Calculated properties

- demicheleite-(I) (BiSI) (space group Pnma), (010) surface, 6.2 Å film: MACE-MPA-0+D3(BJ) (machine-learned potential) surface energy σ 0.55 J/m2
- In$_2$AlNP$_2$ (space group No. 156), (11$\bar{2}$0) facet, slab thickness = 3.8 Å: PBEsol+D3(BJ) computed E$_g$ (direct) 1.987 eV
- Ge$_{18}$SnSi (space group No. 8): r2SCAN+D3(BJ) (remark: doubtful: it includes the strain energy of another functional's geometry) ΔE$_{mix}$ vs. R3m Ge$_9$Si and R3m Ge$_9$Sn -0.817 meV atom⁻¹
- RuCoGeSi (space group No. 4), (100) facet, slab thickness = 13.9 Å: DFT-PBEsol average DOS within approximately ±0.2 eV of the Fermi level 0.598 states/eV per atom, spin polarization near E$_F$ -5.52 %, highest spin moment of any atom 0.617 Bohr magnetons